Calculated properties

ScMoO4 (space group Pbcn) was studied in r2SCAN, with HSE06's ε∞, where its max. Gamma-point phonon frequency (incl. LO/TO splitting) equals 807 1/cm.
CaVO2 (space group R-3m) was studied in r2SCAN+U, with HSE06's ε∞, where its max. Gamma-point phonon frequency (incl. LO/TO splitting) equals 605 1/cm and its refractive index for light polarised along the slowest principal axis equals 2.14.
Gd$_{2}$O$_{6}$TiZn (space group P2$_{1}$/c) was studied in r2SCAN+U, with HSE06's ε∞, where its max. Gamma-point phonon frequency (incl. LO/TO splitting) equals 690 1/cm and its refractive index for light polarised along the slowest principal axis equals 2.16.
O$_{5}$TaW (space group C2/c) was studied in r2SCAN+U, with HSE06's ε∞, where its max. Gamma-point phonon frequency (incl. LO/TO splitting) equals 994 1/cm and its refractive index for light polarised along the slowest principal axis equals 2.53.
Within r2SCAN, with PBEsol+U's ε∞, Cu2MnSiS4 (space group Pmn21) is found to have a max. Gamma-point phonon frequency (incl. LO/TO splitting) of 533 1/cm.
Ni$_{9}$O$_{10}$Zn (space group P-1) was studied in r2SCAN+U, with HSE06's ε∞, where its max. Gamma-point phonon frequency (incl. LO/TO splitting) equals 591 1/cm and its birefringence Δn at zero frequency equals 0.11.
CaCuO$_{3}$Sr (space group Imm2) was studied in r2SCAN+U, with HSE06's ε∞, where its max. Gamma-point phonon frequency (incl. LO/TO splitting) equals 668 1/cm and its birefringence Δn at zero frequency equals 1.03.
CoO$_{6}$TeZn$_{2}$ (space group C2/c) was studied in r2SCAN+U, with PBEsol+U's ε∞, where its max. Gamma-point phonon frequency (incl. LO/TO splitting) equals 756 1/cm and its birefringence Δn at zero frequency equals 0.39.
FeGe$_{2}$Mg$_{3}$O$_{8}$ (space group Pmc2$_{1}$) was studied in r2SCAN+U, with HSE06's ε∞, where its max. Gamma-point phonon frequency (incl. LO/TO splitting) equals 862 1/cm and its polar coupling factor 1/ε(∞) − 1/ε(0) equals 0.195.
Br$_{6}$GdKNa$_{2}$ (space group R3) was studied in r2SCAN+rVV10, with HSE06's ε∞, where its max. Gamma-point phonon frequency (incl. LO/TO splitting) equals 205 1/cm.
Within r2SCAN+U, with HSE06's ε∞, Gd$_{2}$MoO$_{6}$ (space group I4$_{1}$/acd) is found to have a max. Gamma-point phonon frequency (incl. LO/TO splitting) of 922 1/cm and a refractive index for light polarised along the slowest principal axis of 2.03.
Fe$_{3}$O$_{14}$P$_{4}$ (space group P2$_{1}$/c) was studied in r2SCAN+U, with PBEsol+U's ε∞, where its max. Gamma-point phonon frequency (incl. LO/TO splitting) equals 1245 1/cm and its polar coupling factor 1/ε(∞) − 1/ε(0) equals 0.144.